Simulation summary

- zero-bias MIM junction of FE ZrO₂(111) (Pca2_1) with Ru(0001) on both sides, 6 cation planes thick, hcp Ru strained to fit the film, abrupt single-domain model, polarization counted from cubic fluorite, with 1/2 O removed and 1/2 F added for each outermost cation at its top interface, polarized toward the top interface: RPBE on r²SCAN+rVV10 geometries (remark: the same calculation in HSE06 missed its lab check) electron SBH at the interface on the tail side of the polarization vector 1.40 eV, EC − EF at the interface that the polarisation points towards 1.53 eV, hole barrier height for polarization directed away from the interface 2.49 eV, p-type Schottky barrier with polarisation pointing towards the interface 2.36 eV